DFT results

## Sc2Ni2Te in P-6m2
r²SCAN results
lowest zone-center optical phonon frequency (negative if imaginary): 87.39 cm⁻¹

## C$_{3}$BrN in P2$_{1}$/m, #11
HSE06+D3 results
lowest zone-center optical phonon frequency (negative if imaginary): 25.72 cm⁻¹